{"compound": "a free-standing (001) film of 6 cation layers cut from monoclinic (P21/c) ZrO2", "system": "2×1 cell, bare, doped with 1 Si for Zr per 54 Å² cell, dopants in the second cation layer", "method": "r2SCAN+rVV10", "remark": "not checked against measurements", "ECN_av(Si)": 4.0, "mean distance from Si to its bonded neighbours [angstrom]": 1.663, "average Bader charge of Si [e]": 3.20, "change in bond vectors far from the dopant atoms (mean) [angstrom]": 0.05}